{"compound": "Ta2WCN2", "space_group": "#156", "system": "neutral tantalum antisite on the tungsten site (Ta_W), relative to the pure elements, supercell of 24 atoms", "method": "DFT (r2SCAN)", "defect formation energy [eV]": -1.0}
{"compound": "Rb2AgRhCl6(11-20) slab", "space_group": "#164", "system": "10.4 Å thick film", "method": "HISS", "electron affinity [eV]": 3.9}